## amorphous SiO2 with 4.1×10¹⁴ OH/cm², reaction O-H* + MoCl5 → O-MoCl4* + HCl at a full inhibitor layer of dichlorodimethylsilane (bound by SiMe2Cl2 + H* → SiC2H6Cl* + HCl; 2.8 per nm²), less one molecule per cell,, 1.45 nm² periodic slab, gas held at 10 Pa
transition-state theory on HSE06-D3(BJ)//r2SCAN+rVV10 results
remark: not checked against measurements; one patch of a glass that a learned potential made; the slab has a lower form; with estimated vibrations
log10 of the net rate per site in s⁻¹ at 250 °C, ignoring competing reactions: -2.3
log10 of the net rate per site in s⁻¹ at 400 °C, ignoring competing reactions: -2.1
log10 of the net rate per site in s⁻¹ at 550 °C, ignoring competing reactions: -1.9

## cleavage of the ZnH–Cl bond in gas-phase ZnHCl
PBE0-D3(BJ)//ωB97X-D3(BJ) results
remark: not checked against measurements
bond dissociation energy D_0: 4.55 eV

## CCN(ads) → CN(ads) + C(ads) on Ru(10-15)
harmonic transition-state theory on rev-vdW-DF2 results
remark: this method missed its lab check on barriers
log10 of the forward rate constant in s⁻¹ at 200 °C: 1.6
log10 of the forward rate constant in s⁻¹ at 300 °C: 3.6
log10 of the forward rate constant in s⁻¹ at 400 °C: 5.0
log10 of the site-normalized backward rate constant in s⁻¹ at unit coverages, 300 °C: -3.5

## gas-phase reaction Nb(NMe2)5 + NH3 → Nb(NH2)(NMe2)4 + HNMe2
transition-state theory on ωB97M-V//PBE0-D3(BJ) results
remark: not checked against measurements; the barrier from the reactants' complex may be much higher
lg(k′/s⁻¹) at 200 °C and 100 Pa coreactant partial pressure, pseudo-first-order: -1.9
lg(k′/s⁻¹) at 300 °C and 100 Pa coreactant partial pressure, pseudo-first-order: -1.2
lg(k′/s⁻¹) at 400 °C and 100 Pa coreactant partial pressure, pseudo-first-order: -0.8